First-principles data

RPBE//r²SCAN+rVV10 gives the reaction O-H* + BEt3 → O-BEt2* + C2H6 (first ligand exchange) on (101) face of α-cristobalite (SiO2) bearing 4.9 single silanols (≡Si–OH) per square nanometre (simulation box cross-sectional area: 1.63 nm2) (remark: r2SCAN+rVV10 missed its lab check on barriers) an activation energy E_a measured from the adsorbed state of 1.11 eV, an E_TS relative to the separated reactants of 1.54 eV, a backward activation energy from the adsorbed product complex of 2.41 eV and an overall barrier for reaction and desorption, taken as the largest uphill energy difference from any earlier to any later state of 1.54 eV.

rev-vdW-DF2//r²SCAN+rVV10 predicts that the etch step (*Ge)SiCl3 → *GeCl + SiCl2(g) (SiCl2 leaving) on H-covered Ge(111) with one adatom bound to each topmost Ge (simulation box with 1.25 nm² in-plane area) (remark: r2SCAN+rVV10 missed its lab check on barriers; the products lie above the transition state; the saddle covers only part of the step) has a kinetic barrier of 1.69 eV and an overall reaction barrier, taken as the greatest climb from any state to a later one on the energy profile including desorption of 2.01 eV.